Calculated properties

* MnZn [Pm-3m], (110) surface, 8.3 Å film: DFT-LDA net magnetic moment 1.50 μB/atom
* NbC [F-43m], (110) surface, 10.2 Å film: GGA-PBEsol surface energy 2.20 J/m2; vs experiment: NbC (Fm-3m): mean surface energy = 2.35 J/m²
* SrAgAs [P63/mmc], (11-20) surface, 4.4 Å film: r²SCAN surface energy 0.83 J/m2
* TiSnS2Se2 [P2/m]: DFT-LDA volume 21.1 Å³/atom
* Nb3CN2 [P-6m2], neutral N-on-C antisite, 24-atom cell: r²SCAN mean outward shift of the defect site's first shell of neighbours 0.005 Å, largest shift of a host atom 0.012 Å
* C15 HfW2 [Fd-3m], neutral O_{i}, 24-atom cell, Hf-rich: GGA-PBE (remark: doubtful: it includes the strain energy of another functional's geometry) formation energy -1.57 eV
* ordered Sn0.125Si0.875 [Pm]: GGA-PBEsol density of states within about 0.4 eV of the Fermi level 0.067 states/eV per atom
* Ge2Sb2Te5 [Cm]: GGA-PBEsol volume 29.7 Å³/atom
* WN (tungsten mononitride) [P63mc], (10-10) facet, 10.0 Å film: WC work function 5.02 eV; vs experiment: WN (phase not stated): work function = 5 eV
* MgPbSSe [R3m], (11-20) surface, 4.0 Å film: GGA-PBEsol ionization energy 5.33 eV
* HfZr2NbN4 [P-6m2], (11-20) facet, 4.6 Å film: GGA-PBE work function 3.03 eV
* face-centered cubic platinum, (001) facet, 21.8 Å film: r²SCAN density of states within about 0.2 eV of the Fermi level 1.818 states/eV per atom
* HfTaN2 [Amm2], neutral N vacancy (site 2 of 2), 36-atom cell: GGA-PBEsol density of states within about 0.4 eV of the Fermi level 0.332 states/eV per atom
* Ba2TaSnO6 [P4/mmm], K substituting for Ba, 12.5% K: GGA-PBEsol (remark: doubtful) density of states within about 0.4 eV of the Fermi level 0.124 states/eV per atom
* ordered Hf2Al0.5Ga0.5 [I422]: RPBE (remark: doubtful: it includes the strain energy of another functional's geometry) energy of mixing from Hf2Ga and Hf2Al in the I4/mcm structure -0.564 meV/atom
* Ag2PdO2 [Immm]: HSE03 computed smallest direct gap 1.992 eV